r²SCAN with semicore states predicts that an In atom (bonded to 6 O at 2.10 to 2.32 Å) in In2O3 with an amorphous structure (defect-free, quenched sample 4) (remark: such values missed their lab check, which had only other elements; a learned potential made the glass) has a ¹¹⁵In nuclear quadrupole coupling constant (C_Q) of 194 MHz.

HSE06 gives hexagonal Hf3Cu4Ge2 (P-62m, no. 189) (r2SCAN structure) a ballistic conductance per unit area across the (0001) plane of 0.234 ×10¹⁵ S/m², a ballistic conductance per unit area across the (10-10) plane of 0.253 ×10¹⁵ S/m², a ballistic conductance per unit area across the (11-20) plane of 0.249 ×10¹⁵ S/m² and a ballistic conductance per unit area across the (10-11) plane of 0.260 ×10¹⁵ S/m².

PBEsol (partly with r²SCAN force constants) + T-matrix and Boltzmann transport gives Cr on B's site in BN (F-43m) (charge +1, 2 unpaired electrons, no free-carrier scattering, 1e20 defects/cm³, 300 K, relaxation-time approximation) (remark: the same calculation in r2SCAN missed its lab check on dopants that give free carriers; the defect's scattering is probably a little low; leaves out scattering by the defect's spin or reorientation; from a small supercell, whose images affect the defect strongly) a phonon frequency at 50% cumulative lattice thermal conductivity of 11 THz and a MFP below which phonons contribute 50% of the lattice thermal conductivity of 90 nm.

PBE0-D3(BJ)//ωB97X-D3(BJ) predicts that gaseous GeCl2(PMe3) (name: dichloro(trimethylphosphine)germanium) (remark: not checked against measurements) has a VIE of 8.21 eV, an ionization energy (adiabatic) of 7.63 eV, an EA_adiab of 0.59 eV and a negative-ion vertical detachment energy of 2.19 eV.